{"formula": "a-InGaZnO₄ at a low density of 5.24 g/cm³", "case": "In atom (neighbours O at 2.09, 2.12, 2.12, 2.29 and 2.34 Å; nearest metal Zn at 3.10 Å; 2.35 Å from the defect) at an O vacancy (charge +1; the missing O was bonded to 2 In, 1 Ga and 1 Zn; nearest metals Ga at 1.8 Å, Zn at 2.3 Å, In at 2.4 Å, In at 3.1 Å and Ga at 3.7 Å)", "xc": "r2SCAN", "remark": "a learned potential made the glass; this form is never the stable one in HSE06", "s-channel spin population in the atom's projector augmented-wave sphere [electrons]": 0.006, "p-projected spin density integrated over the atomic PAW sphere [electrons]": 0.001, "n_d↑ − n_d↓ in the atom's PAW sphere [electrons]": 0.001}